{"compound": "NaYO2", "space_group": "P6_3/mmc", "method": "the study of doping limits (r2SCAN, against HSE06's band edges)", "p-type Fermi-level pinning energy above the valence-band maximum [eV]": 1.07, "n-type doping limit (E_CBM − E_F) [eV]": 1.14}
{"compound": "Nb2Co3Rh3", "space_group": "Im-3m", "method": "DFT-r2SCAN", "volume [A^3/atom]": 13.4}
{"compound": "MnIn17Ga18As35Se", "space_group": "Pm", "method": "r2SCAN+rVV10", "energy relative to competing phases [meV/atom]": 29}
{"compound": "Ni6RuZn", "space_group": "I4_1/amd", "method": "DFT-r2SCAN", "D_calc [g/cm^3]": 9.69, "energy relative to competing phases [meV/atom]": 63, "crystal binding energy relative to isolated atoms [eV per atom]": 4.46, "DOS(E_F) [per eV per atom]": 1.01}